DFT results

- GeSi₂N₄ [Pm], neutral N vacancy defect (site 8 of 8), 28-atom cell, μi = μi(pure element): r2SCAN (remark: doubtful: it includes the strain energy of another functional's geometry) formation enthalpy 6.15 eV
- Ga2AlAs3 [Imm2], (010) surface, 12.2 Å film: PBE electron affinity (EA) 4.11 eV